Computed values

According to DFT (PBEsol), Cu₄Pd₃Pt₂Fe₃ in P2/m, monoclinic (remark: not the ground state) has a ⟨d⟩ from the Cu site to its 12 NNs of 2.639 angstrom.
According to DFT (PBEsol), Ni₃Co₂Cu in C2/m, monoclinic has a ⟨d⟩ from the Cu site to its 12 NNs of 2.475 angstrom.
According to DFT (PBEsol), CuCo₆W₃Nb₃ in Cm, monoclinic has a ⟨d⟩ from the Cu site to its 12 NNs of 2.593 angstrom.